Computed values

ScIrCoGa intermetallic in F-43m, cubic, (110) surface plane, 12.9 Å thin film
functional: hybrid DFT (HSE06)
remark: doubtful: the cells may be in different spin or electronic states, so their differences needn't come from the stated change
density of states within about 0.2 eV of the Fermi level: 0.357 states/eV per atom

Ti4CuGa5 intermetallic in P4/m, tetragonal, (110) surface plane, 8.8 Å thin film
functional: hybrid DFT (HSE06)
density of states within about 0.2 eV of the Fermi level: 0.489 states/eV per atom

Al (aluminium), (10-11)-cut slab, approximately 11 Å thick
functional: optB86b-vdW
density of states within about 0.2 eV of the Fermi level: 0.483 states/eV per atom

Pd5Ni7 intermetallic, (100)-cut slab, ~12 Å slab cut parallel to the {10-12} planes of the hexagonal parent structure
functional: hybrid DFT (HSE06)
density of states within about 0.2 eV of the Fermi level: 0.300 states/eV per atom
spin polarisation near the Fermi level: -25.42 %
largest spin moment on one atom: 1.389 μB